First-principles data

With PBE+D3(BJ), we obtain for SnGeSeS3 in P1 (remark: doubtful: it includes the strain energy of another functional's geometry) a formation enthalpy of -0.38 eV atom⁻¹.